Simulation summary

Within rev-vdW-DF2, CH3-precovered (6.8 nm⁻²), Al-terminated θ-CuAl2(001) with adsorbed AlH(CH3) (surface cell area 1.46 nm²) (remark: this method missed its lab check on clean surfaces; the surface itself rearranges; the layer rearranges into a higher form than its reference, and a lower one may exist) is found to have a formation energy relative to Al(s) and CH4(g) of 0.46 eV and a change in adsorption energy relative to the clean surface (positive = weaker binding) of 0.46 eV. Within scalar-relativistic ωB97M-V, an isolated neutral Li–Y atom pair (lowest potential curve found, separated-atom asymptote set to zero) (remark: not checked against measurements) is found to have an interaction potential at an internuclear distance of 0.35 Å of 753.4 eV, an interaction potential at an internuclear distance of 0.4 Å of 548.0 eV, an interaction potential at an internuclear distance of 0.45 Å of 403.1 eV, an interaction potential at an internuclear distance of 0.5 Å of 301.0 eV, an interaction potential at an internuclear distance of 0.6 Å of 176.9 eV and an interaction potential at an internuclear distance of 0.7 Å of 111.1 eV. Within DFT-r2SCAN, the point defect B_i in alpha-aluminum(III) oxide (remark: the spin is unsure; a lower state may be missing) is found to have a number of unpaired electrons per defect of charge +3 of 0.0, a number of unpaired electrons per defect of charge +1 of 0.0, a number of unpaired electrons per defect of charge -1 of 0.0, a number of unpaired electrons per defect of charge -2 of 1 and a number of unpaired electrons per defect of charge -3 of 0.0. Within ωB97X-D3(BJ), the transition state of the gas-phase reaction Hf(N(CH3)2)3Cp + SiH3OH → Hf(N(CH3)2)3(OSiH3) + CpH (singlet path; second reactant: a molecular model of a lone silanol, in its smallest model; surface modeled: silica) is found to have an interatomic distance R(Hf-C) of the cleaving bond of 2.67 Å, a Hf–C Mayer BO (bond being broken) of 0.76, an interatomic distance R(H-O) of the cleaving bond of 1.30 Å, a H–O Mayer BO (bond being broken) of 0.31, an incipient Hf–O bond distance of 2.16 Å and a MBO of the forming Hf–O bond of 0.51.